Computed values

CaHfCo₅Ni₅ (space group No. 35) | DFT (LDA) | net magnetic moment μ 0.7 μB per atom
Nb3VO8 (space group C222) | DFT (LDA) | net magnetic moment μ 0.0 μB per atom
VSnTe₄ (space group No. 10) | rVV10 | net magnetic moment μ 0.0 μB per atom
MnAlO3 (space group P-1) | DFT-PBE | net magnetic moment μ 0.0 μB per atom
Lu₃Ni₁₁B₄ (space group No. 191) | DFT-PBE | net magnetic moment μ 0.0 μB per atom
Cd4MnSe5 (space group R3m), at 2 GPa | DFT-PBE | net magnetic moment μ 0.5 μB per atom
BaSrFeBiO6 (space group F-43m) | DFT (r2SCAN) | net magnetic moment μ 0.3 μB per atom
DyNiSb (space group No. 216) | HSE03 | net magnetic moment μ 1.7 μB per atom
NaFeF3 (space group Cmcm) | DFT (r2SCAN) | net magnetic moment μ 0.0 μB per atom
HfVO₄ (space group No. 65) | SCAN | net magnetic moment μ 0.2 μB per atom
Na2KVF6 (space group Fm-3m) | DFT (r2SCAN) | net magnetic moment μ 0.2 μB per atom
BaCa₂V₂O₇ (space group No. 63) | PBE+U | net magnetic moment μ 0.0 μB per atom